γ-Ge3N4 (space group Fd-3m, cubic); r2SCAN; formation energy: -0.06 eV/atom [measured: Ge3N4 (phase not stated): formation enthalpy -61.9 kJ/mol (298 K)]